Simulation summary

* RuF adsorbed on Ru/Si-terminated CsCl-type RuSi(110) precovered with 14.4 Ru per nm², surface cell area 0.97 nm²: rev-vdW-DF2 (remark: the surface itself rearranges; the program warned about an electronic state) total net Bader charge summed over the adsorbate atoms -0.18 e, adsorption-induced work function shift Δφ 0.47 eV, highest harmonic wavenumber of the adsorbate 628 cm^-1